First-principles data

1. 1T-TiSe<sub>2</sub> in P-3m1, Sn<sub>Ti</sub>, 1 in 9: SevenNet-l3i5 (machine-learned potential) (remark: doubtful: it includes the strain energy of another functional's geometry) substitution energy 2.5 eV
2. Bi3SbTe6 in R3m, Ge substituting for Bi (site 2 of 3), 1 in 12: PET-OMat-S (machine-learned potential) (remark: doubtful: it includes the strain energy of another functional's geometry) substitution energy 0.5 eV
3. ReRu<sub>3</sub> in P6<sub>3</sub>/mmc, Cd<sub>Re</sub>, 1 in 6: r²SCAN+rVV10 (remark: doubtful: it includes the strain energy of another functional's geometry) substitution energy 2.4 eV
4. TiWPd<sub>2</sub>Si<sub>4</sub> in P4/mmm, Cu<sub>Pd</sub> (14-fold site), 1 in 8: PET-OMAD-S (machine-learned potential) substitution energy 1.0 eV
5. Ta<sub>2</sub>O<sub>5</sub> in Cmmm, Nb<sub>Ta</sub>, 1 in 8: AM05 (remark: doubtful: it includes the strain energy of another functional's geometry) substitution energy 0.6 eV
6. Co<sub>3</sub>NiSi<sub>8</sub> in Pmmm, As<sub>Si</sub> (next to 4 Co), 1 in 16: PET-OMat-S (machine-learned potential) substitution energy 0.8 eV
7. YCoGa<sub>5</sub> in P4/mmm, Ni<sub>Co</sub>, 1 in 4: PBEsol (remark: doubtful: it includes the strain energy of another functional's geometry) substitution energy 0.1 eV
8. SnPtSSe<sub>3</sub> in P3m1, As<sub>S</sub>, 1 in 4: PBE+D3(BJ) substitution energy 1.0 eV
9. NbMoSe<sub>2</sub>Te<sub>2</sub> in P-6m2, In<sub>Mo</sub>, 1 in 4: MACE-MPA-0 (machine-learned potential) (remark: doubtful: it includes the strain energy of another functional's geometry) substitution energy 2.7 eV
10. Na4SeSO8 in F222, #22, point defect F(O) (4-fold site), on 1 of 16 sublattice sites: SevenNet-0+D3(BJ) (machine-learned potential) substitution energy -0.7 eV
11. ordered Sn<sub>0.5</sub>Ge<sub>0.5</sub>BrI in P2/m, Sb<sub>Sn</sub>, 1 in 4: LDA (remark: doubtful: it includes the strain energy of another functional's geometry) substitution energy 1.7 eV
12. PbSe in Cmcm, Bi<sub>Se</sub>, 1 in 12: LDA substitution energy 1.9 eV
13. ordered Sn<sub>0.25</sub>Si<sub>0.75</sub>C in P3m1, Ga<sub>Sn</sub>, under +1.5% of biaxial strain in the (0001) plane (on the ordered crystal's own axes), 1 in 4: PBE (remark: doubtful) substitution energy -0.6 eV
14. ordered Mg<sub>0.4</sub>Zn<sub>0.6</sub>O in R3m, Ga<sub>Zn</sub> (site 2 of 3), 1 in 9: BLYP (remark: doubtful: it includes the strain energy of another functional's geometry) substitution energy 0.5 eV
15. Be<sub>4</sub>ReGa in F-43m, Ge<sub>Ga</sub>, 1 in 8: PBEsol substitution energy 0.0 eV
16. ordered Si<sub>0.5</sub>Ge<sub>0.5</sub> in Pmma, P<sub>Si</sub>, 1 in 16: PBEsol substitution energy 0.4 eV
17. SnSi3Ge4 in Amm2, Al substituting for Sn, under -2% of biaxial strain in the (001) plane, 1 in 4: PET-MAD-S 1.6 (machine-learned potential) substitution energy -0.4 eV
18. WMo3S8 in Pmm2, Re substituting for Mo (site 3 of 3), 1 in 6: PBE+D3(BJ) substitution energy 1.9 eV
19. PbSi<sub>2</sub>C<sub>3</sub> in Imm2, Ge<sub>Si</sub>, 1 in 10: PBE substitution energy 1.3 eV
20. zinc-blende InN, O<sub>N</sub>, 1 in 16: PBE substitution energy -2.7 eV
21. Mg<sub>5</sub>Al<sub>3</sub> in Amm2, Pb<sub>Al</sub> (site 2 of 3), 1 in 24: PBE substitution energy 0.1 eV
22. ordered AgCl<sub>0.5</sub>Br<sub>0.5</sub> in Imma, Pb<sub>Ag</sub> (next to 2 Br and 4 Cl), 1 in 16: PBE substitution energy -0.1 eV
23. ordered Hf<sub>0.2</sub>Ti<sub>0.8</sub>N in C2/m, P<sub>N</sub> (next to 2 Hf and 4 Ti), 1 in 15: PBE (remark: doubtful) substitution energy 3.6 eV
24. ordered Ge<sub>0.875</sub>Si<sub>0.125</sub> in R3m, As<sub>Ge</sub> (site 3 of 7), 1 in 28: PET-OMAD-S (machine-learned potential) substitution energy 0.4 eV